{"compound": "Y4SrSe5", "space_group": "C2/m, monoclinic", "system": "(110) surface plane, t_film = 7.7 Å", "method": "r2SCAN+SOC", "work function Φ [eV]": 3.30}